We ran r²SCAN+rVV10//rev-vdW-DF2 on decomposition of surface-bound CCHCHCHCHC to CHCHCHC* and CHC* on Ru/Si-terminated CsCl-type RuSi (110) (remark: not checked against measurements) and found that its reaction energy with each species adsorbed separately is 0.71 eV. We ran r²SCAN+rVV10 on H2 adsorbed on a full inhibitor layer of hexamethyldisilazane (bound by SiMe3(NHSiMe3) + H* → SiC3H9* + SiC3H11N; 0.7 per nm²) on methylated amorphous SiO2 with 2.8 Si-CH3/nm² and 1.4 OH/nm² (model of SiOCH) (supercell area of 1.45 nm²) (remark: one patch of a glass that a learned potential made; the slab may have a lower form) and found that its change in the surface-normal dipole moment per cell on adsorption, positive if its positive end is on the vacuum side is 0.02 e Å, its ZPVE contribution to the adsorption energy is 0.05 eV and its harmonic adsorption entropy at 250 °C and 1 bar is -73 J/(mol K). We ran LAK ΔSCF on r²SCAN geometries on an In atom (neighbours O at 2.07, 2.08, 2.09, 2.16 and 2.57 Å; nearest metal Zn at 3.03 Å; 3.21 Å from the defect) at interstitial H (charge +1; as a hydroxyl; nearest metals Ga at 2.3 Å, Ga at 2.5 Å, In at 3.2 Å, Ga at 3.4 Å and In at 3.5 Å) in amorphous InGaZnO4 generated with a cooling rate of 270 K/ps (remark: not checked against measurements; a learned potential made the glass; includes a lasting rearrangement of the glass; without the cell's charged background, about 0.2 eV higher per unit of positive charge) and found that its In 3d core-level binding energy shift relative to the In average in the defect-free film is 0.75 eV. We ran B2GP-PLYP-D3(BJ)//ωB97X-D3(BJ) on the gas-phase dissociative ionization e⁻ + GeMe3(CH2Ph) → GeMe2(CH2Ph)⁺ + CH3 + 2 e⁻ (remark: not checked against measurements) and found that its reaction threshold energy from thermochemistry at 0 K is 9.32 eV. When the reaction butanal → C4H7O* + H* (as an enolate) on amorphous HfO2 surface bearing 6.7 OH groups per nm² (supercell area of 1.19 nm²) is calculated with ωB97M-V//r²SCAN+rVV10 (remark: not checked against measurements; one patch of a glass that a learned potential made), the reaction energy to the adsorbed products relative to the separated reactants (annealed surface) is -0.86 eV. When a rearranged model of OH-containing a-Al2O3 with HF adsorbed at an areal density of 5.4 nm⁻² (cell area 1.11 nm²) is calculated with r²SCAN+rVV10 (remark: a rebuilt layer, which a real surface needn't reach; one patch of a glass that a learned potential made), the valence-band maximum (VBM) of the upper half-slab on the absolute vacuum scale is -6.57 eV and the lowest unoccupied state in the upper half of the slab, referenced to the vacuum level is -1.97 eV. When the aqueous equilibrium [Fe(H2O)6]³⁺ + CHO2⁻ ⇌ [Fe(CHO2)(H2O)5]²⁺ + H2O (ligand, in any protonation state: formate) is calculated with r²SCAN-D4/SMD//B3LYP-D4 with 12 explicit outer waters (remark: the same calculation in ωB97M-V/SMD missed its lab check; the method's mean absolute error on like measurements is 1.9 log units), the log10 of the association constant at 25 °C is 5.4. We ran HISS on interstitial O2 in amorphous In-Zn-O (In:Zn = 1:5) (at a site beside a void where it rests at charge 0 as a triplet O2 molecule, with O bonded to Zn at 2.35 Å, Zn at 2.46 Å, and O bonded to Zn at 2.43 Å, Fermi level at the conduction band minimum, against O2 gas) (remark: a learned potential made the glass; not checked against measurements, and a related check on crystals missed; without dispersion; one site in one model) and found that its E_f (q = 0) is 1.97 eV, its E_f (q = -1) is 0.74 eV and its E_f (q = -2) is -0.43 eV. When polar orthorhombic (Pca21) ZrO2 with Al on 12.5% of the cation sites and Ta on 12.5% of the cation sites (stress-free, one quasi-random Zr24Al4Ta4O64 cell, single domain, axis 1 the long one and 3 along the polarization as counted from fluorite) is calculated with GGA-PBEsol (remark: not checked against measurements), the stiffness coefficient C11 is 239 GPa, the stiffness coefficient C22 is 345 GPa, the stiffness coefficient C33 is 332 GPa, the stiffness coefficient C23 is 113 GPa, the stiffness coefficient C13 is 56 GPa and the stiffness coefficient C12 is 91 GPa. When dissociative electron capture by gaseous HfFCl2 to give HfCl2 + F⁻ is calculated with r²SCAN-D4//ωB97X-D3(BJ) (remark: not checked against measurements), the reaction threshold energy from thermochemistry at 0 K is 3.73 eV. When wurtzite GaN with 25% Ca and 25% Ge on the cation sublattice (unstressed, disorder represented by a single Ga24Ca12Ge12N48 quasirandom cell) is calculated with LDA (remark: not checked against measurements), the piezoelectrically stiffened longitudinal sound velocity along the c axis is 6.98 km s⁻¹. When the gas-phase reaction Hf(OMe)4(SMe2) → Hf(OMe)4 + Me2S is calculated with a collision-limit estimate on r²SCAN-D4//PBE0-D3(BJ) (remark: not checked against measurements), the log10(k∞,max/s⁻¹) at 200 °C is 12.9. When the reaction N-H* + Hf(NEtMe)4 → N-Hf(NEtMe)3* + HNEtMe (Hf(NEtMe)4 = tetrakis(ethylmethylamido)hafnium) at a full inhibitor layer of acetic acid (bound by AcOH + NH2* → C2H3O2* + NH3; 4.3 per nm²), less one molecule per cell, on amorphous Si3N4 with 4.3 NH2 and 4.3 NH per nm² (1.16 nm² cell, gas at 10 Pa) is calculated with transition-state theory on HSE06-D3(BJ)//r²SCAN+rVV10 (remark: not checked against measurements; crowded by its periodic images; its edge-sharing tetrahedra may be unusually reactive; one patch of a glass that a learned potential made; the slab has a lower form; with estimated vibrations), the log10 of the net rate per site in s⁻¹ at 150 °C, for this reaction in the absence of competing ones is -8.3, the log10 of the net rate per site in s⁻¹ at 250 °C, for this reaction in the absence of competing ones is -7.7 and the log10 of the net rate per site in s⁻¹ at 350 °C, for this reaction in the absence of competing ones is -7.3. We ran GGA-PBEsol on GaN (wurtzite), Yb content 8.33% of cation sites (no applied stress, one SQS realization with cell contents Ga44Yb4N48, uniformly poled (one domain)) (remark: not checked against measurements) and found that its stiffness coefficient C11 is 310 GPa, its stiffness coefficient C12 is 129 GPa, its stiffness coefficient C13 is 104 GPa, its stiffness coefficient C33 is 320 GPa and its stiffness coefficient C44 is 83 GPa. We ran r²SCAN on cubic Ta in Im-3m (shear plane (112), shear direction [-1-11], remaining stresses zero) (remark: past the first instability in r2SCAN) and found that its true shear stress at a shear strain of 17.5% is 6.15 GPa, its true shear stress at a shear strain of 19.1% is 6.19 GPa, its true shear stress at a shear strain of 21% is 6.13 GPa and its true shear stress at a shear strain of 24.5% is 5.52 GPa. When an O atom (bonded to 1 H at 1.01 Å, 1 Zn at 2.05 Å and 2 In at 2.19 to 2.34 Å; bonded to the added H; 4.0 Å into the amorphous In3GaZn2O8 from the interface) at an O vacancy with added 2 H (charge +4; 5.7 Å into the amorphous In3GaZn2O8 from the interface) in a stack of amorphous Al2O3 on amorphous In3GaZn2O8 is calculated with PBEsol ΔSCF on HSE06 geometries (remark: atoms' shifts narrowly missed their lab check; one small model of the interface; includes a wider rearrangement of the stack; the passivant doesn't stay bonded at the defect; the defect has rebonded away from its first site), the O 1s core-electron binding energy shift (ΔCEBE), zeroed at the interior average of the amorphous In3GaZn2O8 film without the defect is 2.00 eV, the O 1s core-level shift in the initial-state approximation, relative to the average for atoms inside the amorphous In3GaZn2O8 in the absence of the defect is 1.54 eV and the final-state contribution to the O 1s core-level shift relative to the mean line inside defect-free amorphous In3GaZn2O8 is 0.46 eV. When C_{i}-As_{Si} in Si (charge 0, spin 1/2, about Cs symmetry, nucleus: Si with 4 Si at 2.35 to 2.36 Å, 3.32 Å from the atom with the most spin, mean of 2 alike) is calculated with HSE06 (remark: sensitive to the k-mesh), the ∫(ρ↑ − ρ↓) dV over the atom's Voronoi cell is 0.032 electrons, the integrated s spin density inside the atomic PAW sphere is 0.004 electrons, the l = 1 component of the spin population in the atom's PAW sphere is 0.012 electrons and the d contribution to the site's PAW-sphere spin magnetisation is 0.001 electrons. When an In atom (bonded to 6 O at 2.08 to 2.36 Å) in amorphous InGaZnO_x (In/Ga/Zn molar ratio 3/1/2) (melt-quench model no. 6, without defects) is calculated with r²SCAN (remark: such values missed their lab check, which had only other elements; a learned potential made the glass), the nuclear quadrupole interaction constant C_Q(¹¹⁵In) is 204 MHz and the electric-field-gradient (EFG) asymmetry η is 0.33. We ran ωB97M-V//ωB97X-D3(BJ) on the dissociation of gas-phase P(NH2)⁻ into P and NH2⁻ (remark: not checked against measurements) and found that its 0 K dissociation energy is 3.14 eV. We ran LAK on an amorphous HfO2 film with Ru(0001) top and bottom electrodes (heterointerface 1) (remark: one small model of the interface; the same calculation in HSE06 failed its lab check on electron barriers) and found that its metal/oxide valence band offset, EF − EV(oxide) is 2.66 eV. We ran ωB97M-V//ωB97X-D3(BJ) on the gas-phase ion-pair formation e⁻ + HfCp2(OH) → HfCp2⁺ + OH⁻ + e⁻ (remark: not checked against measurements) and found that its reaction threshold energy from thermochemistry at 0 K is 9.09 eV. We ran PBEsol ΔSCF on r²SCAN geometries on P_{Si}-B_{Si} in orthorhombic Si2N2O in Cmc2_1 (charge 0, atom: O with 1 P at 1.48 Å, 1.5 Å from the defect) (remark: such values missed their lab check) and found that its O 1s core-electron binding energy shift (ΔCEBE) relative to the pristine lattice is -1.48 eV. When one N atom replacing one O atom in amorphous In-Ga-Zn oxide (In:Ga:Zn atomic ratio 3:1:1) (fourfold-coordinated O site, originally 1.86 Å from Ga, 2.06 Å from Zn, 2.34 and 2.48 Å from two In, Fermi level at the bottom of the conduction band, ½N2 and ½O2 as references) is calculated with DD-PBE0 (remark: a learned potential made the glass; not checked against measurements, and a related check on crystals missed; a single hole may be bound too weakly; one site in one model), the E_f (q = 0) is 4.66 eV. When interstitial nitrogen (N_{i}) diffusion in hexagonal Ru in P6_3/mmc is calculated with PBEsol on rescaled r²SCAN geometries (remark: the same calculation in r2SCAN missed its lab check on diffusivities), the diffusion barrier along [001] without ZPE correction is 1.08 eV and the activation energy for migration parallel to [001] including r2SCAN zero-point energy is 1.09 eV.